Simulation summary

Pb2TiO6 [P2/c] by r2SCAN+rVV10 -> calculated density 8.39 g/cm3, formation energy with respect to competing phases 5 meV per atom, cohesive energy E_c 4.94 eV/atom
vanadium chromium gallium nitride (V₇CrGa₄N₄) [Pm] by r2SCAN (remark: the magnetic order is undecided) -> max. atomic moment 2.20 Bohr magnetons, magnetic polarization J 0.00 T, magnitude of the spin polarisation P at the Fermi energy 0.00 %